Calculated properties

With r²SCAN+rVV10, we obtain for the reaction Si-O + H2O → Si-OH + H-O of one molecule with one Si-O bond in amorphous organosilicate dielectric (SiCOH) averaging 0.67 methyl groups per silicon atom (simulated as Si27C18O45H54) (one bond chosen as representative, 1.62 Å long, coordination 3 O + 1 C at the attacked Si and 2 Si at the leaving O, angle at that O 150°) (remark: barely checked against measurements; the glass is a bond-switching model; probably about 0.2 eV too low, to judge by coupled cluster on molecules) a TS energy (relative to the isolated molecule and bare glass) of 1.46 eV and an activation energy relative to the molecule's lowest-energy state next to the bond of 1.81 eV.
Calculations on the reaction [C2H3O2]* + Ru(C6H6)(chd) → [C2H3O2]Ru(C6H6)* + chd (Ru(C6H6)(chd) = (benzene)(1,3-cyclohexadiene)ruthenium) at a full inhibitor layer of acetic acid (bound by AcOH → C2H3O2* + ½ H2; 5.6 per nm²), less one molecule per cell, on TiN (100), bare (1.78 nm² supercell) with optB88-vdW//r²SCAN+rVV10 (remark: not checked against measurements; from a constrained structure, not a true saddle; its electronic state is in doubt) yield an energy of the transition state with respect to the separated reactants of 2.86 eV and a ΔE‡ (from the adsorbed state) of 4.09 eV.
Calculations on the reaction [C5H9O2]* + MoO2Cl2 → Cl* + [C5H9O2]MoO2Cl at a full inhibitor layer of pivalic acid (bound by tBuCOOH + OH* → C5H9O2* + H2O; 2.8 per nm²), less one molecule per cell, on a-SiO2 with a surface OH coverage of 4.1 per nm² (1.45 nm² supercell) with optB88-vdW//r²SCAN+rVV10 (remark: not checked against measurements; one patch of a glass that a learned potential made; the slab has a lower form) yield an energy of the transition state with respect to the separated reactants of 0.88 eV, a ΔE‡ (from the adsorbed state) of 1.62 eV, a ΔE_rxn (separated reactants → adsorbed products) of 0.50 eV and an E(separated products) − E(separated reactants) of 0.56 eV.
With optB88-vdW//r²SCAN+rVV10, we obtain for the reaction HfCl4 → HfCl3* + Cl* at a full inhibitor layer of pyridine (bound by pyridine → pyridine*; 2.5 per nm²) on bare Ru(0001) (1.57 nm² cell) (remark: not checked against measurements; the inhibitors move aside, over an unknown barrier) an energy of the transition state with respect to the separated reactants of -0.84 eV, a ΔE‡ (from the adsorbed state) of 0.27 eV, a ΔE_TS, inhibited minus uninhibited surface, each at its best site of 1.40 eV and a ΔE_rxn (separated reactants → adsorbed products) of -1.91 eV.
Calculations on the reaction Si-N + NH3 → Si-NH2 + H-N of one molecule with one Si-N bond in amorphous Si3N4 (at one 1.74 Å bond picked as typical, with the attacked Si bonded to 4 N, and the leaving N to 3 Si at angles of 109° and 130° to the bond) with rev-vdW-DF2 on r²SCAN+rVV10 geometries (remark: barely checked against measurements; a learned potential made the glass; probably about 0.2 eV too low, to judge by coupled cluster on molecules; the attacked bond doesn't fully break; a higher saddle may lie on the way) yield a TS energy (relative to the isolated molecule and bare glass) of 2.66 eV.
With rev-vdW-DF2//r²SCAN+rVV10, we obtain for the reaction Hf(NMe2)4 → HfC8H24N4(H)* (in which the surface's O-H bond parts, with what it took from the surface in brackets; Hf(NMe2)4 = tetrakis(dimethylamido)hafnium) at a full inhibitor layer of methanethiol (bound by MeSH + OH* → CH3S* + H2O; 3.3 per nm²) on a-HfO2 with a surface OH coverage of 6.7 per nm² (1.19 nm² supercell) (remark: not checked against measurements; from a constrained structure, not a true saddle; one patch of a glass that a learned potential made) an energy of the transition state with respect to the separated reactants of -1.09 eV and a ΔE_TS, inhibited minus uninhibited surface, each at its best site of 0.79 eV.
With optB88-vdW//r²SCAN+rVV10, we obtain for the reaction [C2H3O2]* + HfCl4 → Cl* + [C2H3O2]HfCl3 at a full inhibitor layer of acetic acid (bound by AcOH + OH* → C2H3O2* + H2O; 3.4 per nm²), less one molecule per cell, on a-WO3 with 4.1 OH/nm² (W native oxide model) (1.46 nm² supercell) (remark: not checked against measurements; from a constrained structure, not a true saddle; one patch of a glass that a learned potential made) an energy of the transition state with respect to the separated reactants of -0.20 eV.
With optB88-vdW//r²SCAN+rVV10, we obtain for the reaction O-H* + Mo(NtBu)2(NMe2)2 → O-Mo(NtBu)2(NMe2)* + HNMe2 (Mo(NtBu)2(NMe2)2 = bis(tert-butylimido)bis(dimethylamido)molybdenum) at a full inhibitor layer of ethanol (bound by EtOH + OH* → C2H5O* + H2O; 5.4 per nm²) on a-Al2O3 with a surface OH coverage of 7.2 per nm² (1.11 nm² supercell) (remark: not checked against measurements; a surface atom is drawn up, over an unknown barrier; an unconfirmed saddle; one patch of a glass that a learned potential made; the slab has a lower form) an energy of the transition state with respect to the separated reactants of 1.50 eV and a ΔE_TS, inhibited minus uninhibited surface, each at its best site of 2.78 eV.
With r²SCAN+rVV10, we obtain for the reaction [C6H5S]* + HfCl4 → Cl* + [C6H5S]HfCl3 at a full inhibitor layer of benzenethiol (bound by PhSH → C6H5S* + ½ H2; 5.4 per nm²), less one molecule per cell, on bare (111) face of copper (1.48 nm² supercell) (remark: not checked against measurements; from a constrained structure, not a true saddle; the products lie above the transition state; the top may be a constrained point on the way into the layer) an energy of the transition state with respect to the separated reactants of 0.44 eV.
With r²SCAN+rVV10, we obtain for the reaction Si-O + H2O → Si-OH + H-O of one molecule with one Si-O bond in a-SiOₓ (x = 1.75, Si40O70 model) (attack on the Si of an SiO4 unit at one 1.63 Å bond chosen for a low saddle point, leaving O shared by 2 Si with a bridging angle of 137°) (remark: barely checked against measurements; the glass is a bond-switching model; probably about 0.2 eV too low, to judge by coupled cluster on molecules) a TS energy (relative to the isolated molecule and bare glass) of 0.31 eV and an activation energy relative to the molecule's lowest-energy state next to the bond of 0.84 eV.
Calculations on the reaction C4H9S* + H2O → BuSH + OH* at a full inhibitor layer of butanethiol (bound by BuSH → C4H9S* + ½ H2; 6.1 per nm²) on bare (0001) face of cobalt (1.47 nm² supercell) with optB88-vdW//r²SCAN+rVV10 (remark: r2SCAN+rVV10 missed its lab check on layers' densities and losses; a higher saddle may lie on the way) yield an energy of the transition state with respect to the separated reactants of 1.25 eV and a largest E_a from a path minimum of 0.83 eV.
With HSE06-D3(BJ)//r²SCAN+rVV10, we obtain for the reaction O-H* + Hf(NMe2)4 → O-Hf(NMe2)3* + HNMe2 (Hf(NMe2)4 = tetrakis(dimethylamido)hafnium) at a full inhibitor layer of (dimethylamino)trimethylsilane (bound by SiMe3(NMe2) + H* → SiC3H9* + C2H7N; 2.7 per nm²), less one molecule per cell, on OH-terminated a-MoO3 (4.1 OH/nm²) as a model for molybdenum native oxide (1.46 nm² supercell) (remark: not checked against measurements; from a constrained structure, not a true saddle; its electronic state is in doubt; one patch of a glass that a learned potential made; the true top may be higher) an energy of the transition state with respect to the separated reactants of -0.74 eV and a ΔE‡ (from the adsorbed state) of 0.51 eV.
With rev-vdW-DF2//r²SCAN+rVV10, we obtain for the reaction HfI4 → HfI3* + I* at a full inhibitor layer of acetic acid (bound by AcOH → C2H3O2* + ½ H2; 7.4 per nm²) on bare (110) face of tungsten (1.48 nm² supercell) (remark: not checked against measurements; from a constrained structure, not a true saddle) an energy of the transition state with respect to the separated reactants of 3.90 eV, a ΔE‡ (from the adsorbed state) of 4.34 eV and a ΔE_TS, inhibited minus uninhibited surface, each at its best site of 8.60 eV.
Calculations on the reaction Hf(NMe2)4 → Hf(NMe2)3* + NMe2* (Hf(NMe2)4 = tetrakis(dimethylamido)hafnium) at a full inhibitor layer of pyridine (bound by pyridine → C5H4N* + ½ H2; 4.6 per nm²) on bare Mo(110) (1.54 nm² cell) with optB88-vdW//r²SCAN+rVV10 (remark: not checked against measurements; a higher saddle may lie on the way) yield an energy of the transition state with respect to the separated reactants of 3.04 eV, a ΔE‡ (from the adsorbed state) of 3.92 eV and a ΔE_TS, inhibited minus uninhibited surface, each at its best site of 5.80 eV.
Calculations on the reaction Si-O + H2 → Si-H + H-O of one molecule with one Si-O bond in carbon-bridged OSG (SiCOH) with bridging CH2:O = 1:3 (model Si32C16O48H32) (average of 3 typical bonds) with PBE0-D3(BJ) on r²SCAN+rVV10 geometries (remark: barely checked against measurements; the glass is a bond-switching model; probably about 0.2 eV too low, to judge by coupled cluster on molecules) yield a TS energy (relative to the isolated molecule and bare glass) of 2.76 eV and an activation energy relative to the molecule's lowest-energy state next to the bond of 2.86 eV.
With rev-vdW-DF2 on r²SCAN+rVV10 geometries, we obtain for the reaction Hf-N + H2O → Hf-OH + H-N of one molecule with one Hf-N bond in vitreous Hf2Si2O5N2 (average of 3 typical bonds) (remark: barely checked against measurements; a learned potential made the glass; probably about 0.2 eV too low, to judge by coupled cluster on molecules; the search is unsure in glasses with a metal; many such bonds gave no path; at some sites the attacked bond doesn't fully break; at some sites a higher saddle may lie on the way) a TS energy (relative to the isolated molecule and bare glass) of 0.85 eV.
With rev-vdW-DF2 on r²SCAN+rVV10 geometries, we obtain for the reaction B-O + H2 → B-H + H-O of one molecule with one B-O bond in borophosphosilicate glass with three B and two P to 14 Si (modelled as Si28B6P4O75) (at one 1.35 Å bond picked as typical, with the attacked B bonded to 3 O, and the leaving O to 1 B and 1 Si at an angle of 142° to the bond) (remark: barely checked against measurements; the glass is a bond-switching model; probably about 0.2 eV too low, to judge by coupled cluster on molecules) a TS energy (relative to the isolated molecule and bare glass) of 2.01 eV and an activation energy relative to the molecule's lowest-energy state next to the bond of 2.12 eV.
With rev-vdW-DF2 on r²SCAN+rVV10 geometries, we obtain for the reaction Ta-O + H2 → Ta-H + H-O of one molecule with one Ta-O bond in vitreous Ta2O5 (scission of a representative 1.95 Å bond, with 6 O around the attacked tantalum and 2 Ta subtending 145° at the leaving oxygen) (remark: barely checked against measurements; a learned potential made the glass; other bonds change too; probably about 0.2 eV too low, to judge by coupled cluster on molecules; the search is unsure in glasses with a metal; reducing the cations instead may be far more favourable; the attacked bond doesn't fully break; a higher saddle may lie on the way; the search may have missed a lower form) a TS energy (relative to the isolated molecule and bare glass) of 1.49 eV and an activation energy relative to the molecule's lowest-energy state next to the bond of 0.59 eV.
With rev-vdW-DF2//r²SCAN+rVV10, we obtain for the reaction MoCl5 → MoCl4* + Cl* at a full inhibitor layer of acetylacetone (enol) (bound by Hacac + OH* → C5H7O2* + H2O; 2.0 per nm²), less one molecule per cell, on a-TiO2 with a surface OH coverage of 4.1 per nm² (1.46 nm² supercell) (remark: not checked against measurements; from a constrained structure, not a true saddle; one patch of a glass that a learned potential made; the true top may be higher) an energy of the transition state with respect to the separated reactants of -0.52 eV, a ΔE‡ (from the adsorbed state) of 0.50 eV and a ΔE_TS, inhibited minus uninhibited surface, each at its best site of 0.58 eV.